With DFT-PBEsol, we obtain for the (11-20) surface of RbLiRuF6 (P312) (5.3 Å film) a calculated electronic band gap of 0.75 eV.
Calculations on Ta<sub>4</sub>GeS<sub>7</sub> (R3m) (well-separated dopants) with rev-vdW-DF2 (remark: doubtful: it includes the strain energy of another functional's geometry) yield a pair interaction energy (negative = attractive) of -0.536 eV.
Calculations on Sb<sub>Se</sub> (site 2 of 5) in Cd<sub>2</sub>Hg<sub>8</sub>S<sub>5</sub>Se<sub>5</sub> (Cm) (10% Sb doping) with r²SCAN+D4 yield a calculated energy gap between occupied and unoccupied states of 0.000 eV.
Calculations on the (010) TaAs<sub>2</sub> surface (C2/m) (film thickness 5.1 Å) with DFT-PBEsol yield a work function Φ of 4.61 eV.